First-principles data

At the revTPSS level, BeHgP [P6_3/mmc, No. 194] shows an average DOS within approximately ±0.2 eV of the Fermi level of 0.288 states/eV per atom. At the r2SCAN meta-GGA level, MoReNb4 [Cmmm, No. 65] shows an average DOS within approximately ±0.2 eV of the Fermi level of 0.566 states/eV per atom. At the revTPSS level, InScPt2Ga2 [P-3m1] (at 5 GPa) shows an average DOS within approximately ±0.2 eV of the Fermi level of 0.429 states/eV per atom. According to DFT (PBEsol), PdNi2Co [P4/mmm, No. 123] has an average DOS within approximately ±0.2 eV of the Fermi level of 1.119 states/eV per atom, a mean Fermi speed of 3.059 10⁵ m/s, a spin polarization near E_F of -65.68 %, a G_VRH of 94.79 GPa, a VRH-averaged elastic modulus E of 248.8 GPa and an elastic stiffness c11 of 381.9 GPa. At the r2SCAN meta-GGA level, Al6WTi [C2/m, No. 12] (-0.5% uniaxial strain along [100]) shows an average DOS within approximately ±0.2 eV of the Fermi level of 0.187 states/eV per atom, an E(ε) − E(0) of 0.309 meV/atom and a uniaxial stress σ (positive in tension) of -1.287 GPa. At the DFT (PBEsol) level, WV2CrN4 [P-6m2, No. 187] (-3% uniaxial strain along [0001]) shows an average DOS within approximately ±0.2 eV of the Fermi level of 0.503 states/eV per atom, an E(ε) − E(0) of 20.91 meV/atom and a uniaxial stress σ (positive in tension) of -25.55 GPa. At the DFT (PBEsol) level, Pd2NiAu [P3m1, No. 156] shows an average DOS within approximately ±0.2 eV of the Fermi level of 1.374 states/eV per atom, a mean Fermi speed of 2.357 10⁵ m/s, a spin polarization near E_F of -62.89 % and a maximum spin magnetic moment on a single atom of 0.761 μ_B. According to HSE12, Ni4HfS4 [I-42m, No. 121] has an average DOS within approximately ±0.2 eV of the Fermi level of 0.493 states/eV per atom. At the TPSS level, Sn2Cu5Ag [Pmm2, No. 25] shows an average DOS within approximately ±0.2 eV of the Fermi level of 0.249 states/eV per atom. According to TM, Ca2TaO4 [I4/mmm] has an average DOS within approximately ±0.2 eV of the Fermi level of 0.372 states/eV per atom. At the DFT-LDA level, Ga2Au2CaSr [P-3m1, No. 164] (remark: doubtful: the k-mesh, or the interpolation on it, may be too coarse) shows an average DOS within approximately ±0.2 eV of the Fermi level of 0.577 states/eV per atom. According to r2SCAN meta-GGA, Mo3Ta4Nb2 [P-3m1, No. 164] has an average DOS within approximately ±0.2 eV of the Fermi level of 0.882 states/eV per atom. According to MVS, PdCo4Mn3 [P-4m2, No. 115] has an average DOS within approximately ±0.2 eV of the Fermi level of 1.373 states/eV per atom, a spin polarization near E_F of -1.04 % and a maximum spin magnetic moment on a single atom of 4.070 μ_B. According to TPSS, ZrHfC2 [P4/mmm, No. 123] has an average DOS within approximately ±0.2 eV of the Fermi level of 0.140 states/eV per atom. At the rMS-RPBEl level, Al4Ni2PtW [R3m, No. 160] shows an average DOS within approximately ±0.2 eV of the Fermi level of 0.547 states/eV per atom. According to r2SCAN meta-GGA, Co2RuMo [I4/mmm, No. 139] (on the lattice of TaRuCo2) has an average DOS within approximately ±0.2 eV of the Fermi level of 0.940 states/eV per atom, a mean Fermi speed of 3.686 10⁵ m/s, a spin polarization near E_F of -48.61 % and a maximum spin magnetic moment on a single atom of 1.596 μ_B. At the r2SCAN meta-GGA level, SnYGe [P6_3/mmc, No. 194] (remark: doubtful) shows an average DOS within approximately ±0.2 eV of the Fermi level of 0.484 states/eV per atom. According to DFT-LDA, SnIn2Cu2Sb [R3m, No. 160] (remark: doubtful) has an average DOS within approximately ±0.2 eV of the Fermi level of 0.315 states/eV per atom. According to r2SCAN+SOC, Mo6Ta [Fmmm, No. 69] has an average DOS within approximately ±0.2 eV of the Fermi level of 0.473 states/eV per atom. At the vdW-DF2 level, TiPt7 [I4/mmm] shows an average DOS within approximately ±0.2 eV of the Fermi level of 0.939 states/eV per atom. According to r2SCAN meta-GGA, TlRh7 [Fm-3m, No. 225] has an average DOS within approximately ±0.2 eV of the Fermi level of 1.080 states/eV per atom. At the r2SCAN meta-GGA level, NiZrGe [P4/nmm, No. 129] shows an average DOS within approximately ±0.2 eV of the Fermi level of 0.484 states/eV per atom. According to OFR2, Ge2SiC [R3m] has an average DOS within approximately ±0.2 eV of the Fermi level of 0.159 states/eV per atom. At the SOGGA level, AlAu2Zr [P6_3/mmc, No. 194] (-2.4% biaxial strain in the (0001) plane) shows an average DOS within approximately ±0.2 eV of the Fermi level of 0.538 states/eV per atom, an E(ε) − E(0) of 18.85 meV/atom and an average in-plane normal stress (+ tensile, − compressive) of -6.900 GPa. At the r2SCAN meta-GGA level, Ta2PbKO6 [Fm-3m, No. 225] (+2% uniaxial strain along [110]) shows an average DOS within approximately ±0.2 eV of the Fermi level of 0.238 states/eV per atom, an E(ε) − E(0) of 3.400 meV/atom and a uniaxial stress σ (positive in tension) of 4.279 GPa. At the DFT-LDA level, V2TeSe6 [P-31m] shows an average DOS within approximately ±0.2 eV of the Fermi level of 1.010 states/eV per atom, a spin polarization near E_F of 93.92 % and a maximum spin magnetic moment on a single atom of 1.177 μ_B. According to vdW-DF3-opt2, GaCu2RhSc4 [R-3m, No. 166] has an average DOS within approximately ±0.2 eV of the Fermi level of 0.656 states/eV per atom. At the DFT (PBEsol) level, Pd4MoW [P4/mmm, No. 123] (+4.5% shear strain between [001] and [110]) shows an average DOS within approximately ±0.2 eV of the Fermi level of 0.750 states/eV per atom, an E(ε) − E(0) of 11.60 meV/atom and a shear stress τ of 5.692 GPa. At the DFT-LDA level, Rh5RuMoTa [Pmm2, No. 25] (on the lattice of TaMoRuCo5) shows an average DOS within approximately ±0.2 eV of the Fermi level of 0.465 states/eV per atom. At the optB86b-vdW level, Ta2Se3 [P2_1/m, No. 11] (-1.5% biaxial strain in the (001) plane) shows an average DOS within approximately ±0.2 eV of the Fermi level of 0.422 states/eV per atom. According to r2SCAN meta-GGA, PtYbAs [P-62m, No. 189] (at 6 GPa) (remark: doubtful: two programs disagree under PBEsol) has an average DOS within approximately ±0.2 eV of the Fermi level of 0.319 states/eV per atom. According to WC, TiPt3Al5 [Imm2] (+2% uniaxial strain along [100]) has an average DOS within approximately ±0.2 eV of the Fermi level of 0.582 states/eV per atom.